TiMn3Rh4 (P4/mmm) / r2SCAN / electronic density of states at the Fermi level N(E_F): 0.51 per eV per atom
AuPt3Hf4 (Pm, #6) / r2SCAN / electronic density of states at the Fermi level N(E_F): 0.50 per eV per atom
Ti4InGe7 (I-4m2) / r2SCAN / electronic density of states at the Fermi level N(E_F): 0.26 per eV per atom
ZnPtSc2 (P4/mmm, #123) / r2SCAN / electronic density of states at the Fermi level N(E_F): 0.54 per eV per atom
Ni6Fe2Cr (Fmmm, #69) / r2SCAN / electronic density of states at the Fermi level N(E_F): 0.74 per eV per atom
Sc6SiSe2S3 (C2/m, #12) / r2SCAN / electronic density of states at the Fermi level N(E_F): 0.43 per eV per atom
BiCaSr2O6 (C2/m, #12) / r2SCAN / electronic density of states at the Fermi level N(E_F): 0.56 per eV per atom
TaTiB4 (P6/mmm, #191) / r2SCAN / electronic density of states at the Fermi level N(E_F): 0.22 per eV per atom
V4HgO10 (C2/m, #12) / r2SCAN+U / electronic density of states at the Fermi level N(E_F): 0.077 per eV per atom
MnRhIrPt (Pmmm) / r2SCAN / electronic density of states at the Fermi level N(E_F): 0.67 per eV per atom
NbCo3 (R-3m) / r2SCAN / electronic density of states at the Fermi level N(E_F): 0.69 per eV per atom
GaMn2Sr3O9 (P-3m1, #164) / r2SCAN+U / electronic density of states at the Fermi level N(E_F): 0.21 per eV per atom
CoNi9Pt2 (P4/mmm) / r2SCAN / electronic density of states at the Fermi level N(E_F): 1.18 per eV per atom
AgPd3Ca2As4 (P-4m2, #115) / r2SCAN / electronic density of states at the Fermi level N(E_F): 0.27 per eV per atom
Ba2Ge2Bi (Cmmm, #65) / r2SCAN+rVV10 / electronic density of states at the Fermi level N(E_F): 0.42 per eV per atom
ZrCo2Ga3 (Cmcm) / r2SCAN / electronic density of states at the Fermi level N(E_F): 0.49 per eV per atom
Ba3ScIn4 (P4/mmm) / r2SCAN / electronic density of states at the Fermi level N(E_F): 0.68 per eV per atom
Er3Cu4Ge4 (Immm) / r2SCAN / electronic density of states at the Fermi level N(E_F): 0.19 per eV per atom
Ni2Mg3La3 (C2/m, #12) / r2SCAN / electronic density of states at the Fermi level N(E_F): 0.72 per eV per atom
BaIn5 (P6/mmm) / r2SCAN / electronic density of states at the Fermi level N(E_F): 0.52 per eV per atom
ZrScTe3 (C2/m, #12) / r2SCAN+rVV10 / electronic density of states at the Fermi level N(E_F): 0.49 per eV per atom
Ga3CuPd12 (P4/mmm, #123) / r2SCAN / electronic density of states at the Fermi level N(E_F): 0.82 per eV per atom
Sc4GeSiN2 (P-6m2, #187) / r2SCAN / electronic density of states at the Fermi level N(E_F): 0.26 per eV per atom
Ti3SbN (C2/m, #12) / r2SCAN / electronic density of states at the Fermi level N(E_F): 0.56 per eV per atom